As on O's site in monoclinic HfO2 (space group P21/c) (on the O site with 3 Hf neighbours at a mean 2.08 Å, net spin 1 μB at charge 0 and 0 μB at charge -1) was studied in HISS (remark: one charge is never the lowest (negative U); such values missed their lab check), where its Franck–Condon shift dFC in charge state 0, from the geometry of charge state -1 equals 0.98 eV, its SHR in charge state 0, from the geometry of charge state -1 equals 26, its effective vibrational quantum ħΩ at charge 0 along the generalized coordinate Q between charge states 0 and -1 equals 31 meV, its Franck–Condon shift dFC in charge state -1, from the geometry of charge state 0 equals 1.01 eV, its SHR in charge state -1, from the geometry of charge state 0 equals 25 and its effective vibrational quantum ħΩ at charge -1 along the generalized coordinate Q between charge states 0 and -1 equals 33 meV.